DFT results

Calculations on ZnPdSrBa in R3m with DFT (PBEsol) yield a bulk modulus of 22 GPa. Calculations on RuMnAs4 in P2/m with DFT (PBEsol) yield an isotropic aggregate VP of 6.116 km s⁻¹, an isotropic aggregate VS of 3.659 km s⁻¹ and a ΘD (elastic) of 478.8 K.